amorphous Ga-Zn oxide (Ga:Zn = 1:2), Ga atom (bonded to 4 O; 2.67 Å from the defect) at interstitial H (charge -1; as H on metal; nearest metals Zn at 1.6 Å, Zn at 1.7 Å, Ga at 2.7 Å, Zn at 3.0 Å and Ga at 3.5 Å); r²SCAN (remark: not checked against measurements; a learned potential made the glass; usually not the lowest form at this charge; includes a lasting rearrangement of the glass; without the cell's charged background, about 0.2 eV higher per unit of positive charge; with the core hole its sign may differ); ΔEB(Ga 1s, initial state) with respect to the pristine-film Ga average 0.04 eV; ΔEB(Ga 1s, initial state) with respect to the same site in the defect-free cell -0.47 eV
aqueous [Ce(C5HF6O2)(H2O)6]²⁺, square antiprismatic, doublet, ligand bound by 2 carbonyl O; ligand, in any protonation state: hexafluoroacetylacetonate; ωB97M-V/SMD//B3LYP-D4 with no outer waters; energy of the highest occupied molecular orbital -9.182 eV; lowest virtual orbital energy εL (possibly a diffuse state) -0.327 eV; Gibbs energy of solvation in a continuum solvent -973.2 kJ/mol; electric dipole moment with respect to the center of mass 28.37 D
rhombohedral Bi2Te3 in R-3m, Mo on Bi's site, in the growth that favours it most, with chemical potentials relative to the elements of -0.2 eV for Mo and -0.14 eV for Bi; r²SCAN+rVV10 with HSE06 band edges (remark: not checked against measurements); energy of formation for net charge +3 with the electron chemical potential at the VBM 1.21 eV; energy of formation for net charge 0 with the electron chemical potential at the VBM 1.00 eV; E_form (EF at midgap) 1.00 eV
amorphous 3:2:1 indium-gallium-zinc oxide, O atom (bonded to 2 In and 1 Ga at 1.82 to 2.10 Å), defect-free, quenched sample 7; LAK on r²SCAN geometries (remark: such values missed their lab check; a learned potential made the glass); oxygen-17 quadrupolar coupling C_Q 4.68 MHz